DFT results

At the HSE06, as a correction to r2SCAN level, the (100) surface of Ba3SiO in Pnma shows an ionization energy (HSE06) of 1.70 eV and an electron affinity χ calculated with HSE06 of 1.04 eV.